Computed values

PBE run on ordered PbHf0.5Zr0.5O3 in R3m, under biaxial strain of -1.2% in the (11-20) plane finished: volume per atom = 14.6 Å³/atom
PET-OMat-S (machine-learned potential) run on Fe2CoMn in R3m finished: G_H = 109.2 GPa, E_VRH = 251.2 GPa, elastic stiffness coefficient c11 = 309.2 GPa, elastic stiffness coefficient c12 = 39.07 GPa, elastic stiffness coefficient c13 = -3.47 GPa, elastic stiffness coefficient c33 = 396.9 GPa